First-principles data

amorphous InGaZnO4 of low density (4.75 g/cm³), Ga atom (bonded to 4 O at 1.83 to 1.88 Å), defect-free, quenched sample 1 | r2SCAN meta-GGA (remark: such values missed their lab check; a learned potential made the glass) | quadrupole coupling C_Q of ⁷¹Ga -13.3 MHz | field-gradient asymmetry η 0.32